Calculated properties

| crystal | space group | functional | remark | formation energy [eV/atom] |
|---|---|---|---|---|
| orthorhombic In3Ir2TiZr2 | Amm2, orthorhombic | HSE06 hybrid DFT | - | -0.7 |
| monoclinic Be2CdTe4Zn | Pc, monoclinic | SCAN | doubtful: it includes the strain energy of another functional's geometry | -0.4 |
| monoclinic SbScSe3 | P21/m, monoclinic | PET-OMat-S (machine-learned potential) | - | -1.0 |
| rhombohedral Al4CdP4S | R3m, rhombohedral | r2SCAN meta-GGA | - | -0.8 |
| monoclinic Ag2AlBSe2Te2 | C2, monoclinic | DFT-LDA | doubtful: it includes the strain energy of another functional's geometry | -0.2 |
| Sn7S2Se2Te3 | C2/m | HSE06 hybrid DFT | - | -0.3 |
| monoclinic AgAu2BrSe3Te | Cm, monoclinic | DFT (PBEsol) | - | 0.0 |
| monoclinic Au2CdSe2SiTe2 | C2, monoclinic | PBEsol+D3 | doubtful: it includes the strain energy of another functional's geometry | -0.1 |
| tetragonal HfPdPtZn | I-4m2, tetragonal | optB88-vdW | - | -0.9 |
| monoclinic CdMgSSe2Sn | Cm, monoclinic | mBEEF | doubtful: it includes the strain energy of another functional's geometry | -0.7 |
| orthorhombic Co4HfSi4Ta | Cmmm, orthorhombic | HSE06 hybrid DFT | - | -0.5 |
| Sn3GeSi | R3m | MACE-MPA-0 (machine-learned potential) | - | 0.1 |
| orthorhombic BeMg2SeTe3Zn | Amm2, orthorhombic | vdW-DF3-opt1 | doubtful: it includes the strain energy of another functional's geometry | -0.7 |
| trigonal BaO6SeSn | P312, trigonal | PBEsol+D3(BJ) | - | -1.6 |
| cubic HfIn6 | Fm-3m, cubic | HSE06 hybrid DFT | - | -0.1 |
| TaTiC | P31m | GAM | - | -0.2 |